Computed values

With DFT (PBEsol), we obtain for Cu4Zn2Si2Se7S (Pm) a CBM effective mass of 0.10 m0. With DFT (PBEsol), we obtain for BeAg2GeSe4 (I-42m) an average volume per atom of 22.5 Å3/atom. Calculations on TaW2Ga (P4/mmm) with r2SCAN+rVV10 yield a density of states within about 0.2 eV of the Fermi energy of 0.628 states/eV per atom and a mean magnitude of the group velocity on the Fermi surface of 3.638 10⁵ m/s. With r2SCAN+SOC, we obtain for Ti2RuSi2 (Immm) (+0.8% biaxial strain in the (001) plane) an average volume per atom of 14.8 Å3/atom. With PET-OMAD-S (machine-learned potential), we obtain for Sr4SnAs (Cmcm) a Hill-averaged shear modulus GH of 19.61 GPa, a Young's modulus (Voigt–Reuss–Hill average) of 47.46 GPa, a Hill-averaged Poisson ratio of 0.210, a longitudinal wave speed cL in a polycrystal of 3.494 km s⁻¹, a transverse elastic wave velocity in the polycrystal of 2.117 km s⁻¹ and an elastic-constant Debye temperature TD of 214.2 K. With DFT (PBEsol), we obtain for Nb2Ru3Co (R-3m) (on the lattice of Nb2Fe3Co) (remark: without LO-TO splitting) a highest phonon wavenumber at q = 0 (without LO–TO splitting) of 464 cm-1. With r2SCAN+SOC, we obtain for Nb5Ga (Cmmm) a density of states within about 0.2 eV of the Fermi energy of 0.846 states/eV per atom. With DFT (PBEsol), we obtain for Si4GeSn3 (Cm) (-3% uniaxial strain along [100]) (remark: without LO-TO splitting) a highest phonon wavenumber at q = 0 (without LO–TO splitting) of 424 cm-1. With PET-OMAD-S (machine-learned potential), we obtain for HfZrZnGa (I-4m2) a formation enthalpy of -0.41 eV/atom. Calculations on Cd2AsCl (I-42d) with HISS yield a CBM effective mass of 0.16 m0. With hybrid DFT (HSE06), we obtain for Au3VSe4 (P-43m) (+1.5% biaxial strain in the (110) plane) an average volume per atom of 28.2 Å3/atom. With DFT-LDA, we obtain for Ag2ZnSiSSe3 (Cm) a calculated bandgap energy of 0.30 eV. With WC, we obtain for Tl3TeBr (C2/m) (+3% biaxial strain in the (100) plane, other dimensions held) a calculated bandgap energy of 0.42 eV. With DFT (r2SCAN), we obtain for AgNa2LaI6 (R3) a lowest optical phonon frequency at Γ (imaginary shown as negative) of 29.61 cm-1, an average ε∞ of 3.967, an isotropically averaged refractive index n(λ → ∞) of 1.992 and a ne − no of 0.021. With MACE-MPA-0 (machine-learned potential), we obtain for Si5C3 (R3m) (-2% uniaxial strain along [0001]) an energy relative to the unstrained structure of 3.550 meV per atom and a uniaxial stress (+ tensile, − compressive) of -4.917 GPa. Calculations on Ru2Pt (I4/mmm) with hybrid DFT (HSE06) yield a formation enthalpy of -0.02 eV/atom.